DFT results

At the GLLB-SC level, SiO2 (P6222) (-0.8% biaxial strain in the (10-10) plane) shows a theoretical band gap of 9.63 eV. In experiments on unstrained SiO2 (quartz, P3121), the band gap is 9.0 eV (approximate).

According to LDA, rock-salt LiCl (Fm-3m) (+1% biaxial strain in the (111) plane) has a theoretical band gap of 6.32 eV. In the lab, unstrained LiCl (rock salt, Fm-3m) shows a band gap of 9.4 eV (mostly low-temperature values).

At the LDA level, Ga2PSb (P3m1) shows a theoretical band gap of 0.00 eV.

According to PBEsol, Ti2NbHfSi4 (Pmmm) (+0.8% isotropic strain within the (100) plane) has a theoretical band gap of 0.00 eV.

According to PBEsol, Ti4S5TeSe2 (Cm) has a theoretical band gap of 0.00 eV.

At the HSE06 level, Sr2GaBiO6 (Fm-3m) shows a theoretical band gap of 0.84 eV.

According to HSE03, SnO2 (tin(IV) oxide) (P42/nmc) (lattice parameters set to ZrO2 values) has a theoretical band gap of 2.24 eV. In experiments on unstrained SnO2 (P42/mnm), the band gap is 3.47 eV (298 K).

At the PBE level, ordered MgS0.6Se0.4 (R3m) shows a theoretical band gap of 2.69 eV.

At the r²SCAN+rVV10 level, Ta2SnTiO8 (I-42m) shows a theoretical band gap of 0.37 eV.

According to HSE06, rutile titanium(IV) oxide (+3% isotropic strain within the (001) plane) has a theoretical band gap of 3.33 eV. When unstrained TiO2 (rutile, P42/mnm) is measured, the band gap is 3.0 eV (direct).

At the LDA level, FePS3 (iron thiophosphate) (C2/m) (+0.75% isotropic strain within the (001) plane) shows a theoretical band gap of 0.00 eV.

According to PBE0, A-type lanthanum sesquioxide has a theoretical band gap of 6.12 eV. Experiment gives it a band gap of 6.0 eV (approximate).

At the PBE level, LuYO3 (P-3m1) shows a theoretical band gap of 4.08 eV.

According to WC, W3TaSi8 (Pmmm) has a theoretical band gap of 0.00 eV.

According to LDA, Ti2ZrHf2N5 (R3m) (-0.75% isotropic strain within the (0001) plane) has a theoretical band gap of 0.00 eV.

At the r2SCAN level, PbGeO4 (I41md) (lattice parameters set to PbSiO4 values) shows a theoretical band gap of 0.63 eV.